When C2H6N10S2 (space group P-1, triclinic) (+1% biaxial strain in the (001) plane) is calculated with rVV10, the calculated band gap is 2.15 eV.

We ran PBEsol+DMFT on VNi3Se4 (space group P-42m, tetragonal) (+1% biaxial strain in the (001) plane) and found that its calculated band gap is 0.00 eV.